## tetragonal PtS (space group P42/mmc, tetragonal), Y_Pt, 1 in 16
DFT-PBEsol results
substitution energy: -2.6 eV

## Ti3TaAl2N2 (space group P3m1), S substituting for N (next to 3 Ta and 3 Ti), 1 in 8
MACE-MPA-0 (machine-learned potential) results
substitution energy: 2.8 eV

## monoclinic AsIn4P2Sb (space group Cm, monoclinic), S_As (site 2 of 2), 1 in 4
DFT (r2SCAN) results
substitution energy: 0.0 eV

## monoclinic Al8Mo3 (space group C2/m, monoclinic), Sn_Al (site 2 of 4), 1 in 24
SevenNet-0 (machine-learned potential) results
substitution energy: 0.7 eV

## monoclinic AgInMg2Se4 (space group Cm, monoclinic), Pb_Ag, 1 in 4
r2SCAN+rVV10+SOC results
remark: doubtful: it includes the strain energy of another functional's geometry
substitution energy: 1.0 eV

## tetragonal BNi2 (space group I4/mcm, tetragonal), S_B, 1 in 8
MS-B86bl results
remark: doubtful: it includes the strain energy of another functional's geometry
substitution energy: 1.7 eV

## ZrGeO4 (space group I41/a), Fe substituting for Ge, 1 in 8
DFT-PBEsol results
substitution energy: 2.4 eV

## AlB2-type VB2 (space group P6/mmm), S substituting for B, 1 in 16
SCAN results
remark: doubtful: it includes the strain energy of another functional's geometry
substitution energy: 5.6 eV